First-principles data

compound; space group; system; theory; enthalpy of solution of Sb substituting for C [eV]; solution energy of Sb on the C site at saturation [eV]; misfit volume of substitutional antimony on the carbon sublattice [Å³]
V₄AlC₃ MAX phase; P6₃/mmc, hexagonal; Sb at infinite dilution; r²SCAN; 7.62; 7.96; 19.7